| Compound | Symmetry | System | Functional | Energy relative to the unstrained structure [meV/atom] | Mean biaxial stress (tension positive) [GPa] |
|---|---|---|---|---|---|
| TiSi3C4 | No. 38 | -1% (001) biaxial strain | DFT (PBEsol) | 2.366 | -3.419 |